DFT results

Calculations on Al₂CsCuS₄ (space group Pma2) with DFT-HSE06 yield a calculated direct band gap of 3.50 eV, a mass density of 2.91 g/cm³ and a formation energy ΔEcp relative to the most competing phases of 93 meV/atom. With DFT-HSE06, we obtain for Na5AuSb2 (space group P63/mmc) a calculated direct band gap of 0.99 eV. Calculations on LiP₂ScZn (space group P3m1) with DFT-r2SCAN yield a calculated direct band gap of 1.27 eV. Calculations on AlMoO₄ (space group P1̄) with r2SCAN+U yield a calculated direct band gap of 1.65 eV.